r2SCAN gives Ta on Si's site in GeSi3 (P-4m2) (an ordered alloy, on the 2g site with 2 Si + 2 Ge neighbours at a mean 2.38 Å) a distance from the Ta atom to its nearest neighbour, Si (charge +1) of 2.46 Å, a displacement of the Ta atom from the lattice site (charge +1) of 0.86 Å, a distance from the Ta atom to its nearest neighbour, Si (charge 0) of 2.51 Å, a displacement of the Ta atom from the lattice site (charge 0) of 0.03 Å, a distance from the Ta atom to its nearest neighbour, Si (charge -1) of 2.50 Å and a displacement of the Ta atom from the lattice site (charge -1) of 0.02 Å.

DD-RSH-CAM predicts that C-site Ta in 4H-silicon carbide (substitutional site 2a, coordination number 4 with Si ligands, mean bond length at the site 1.89 Å) has a distance from the Ta atom to its nearest neighbour, Si (charge 0) of 2.26 Å, a displacement of the Ta atom from the lattice site (charge 0) of 1.02 Å, a distance from the Ta atom to its nearest neighbour, C (charge -1) of 2.26 Å and a displacement of the Ta atom from the lattice site (charge -1) of 0.98 Å.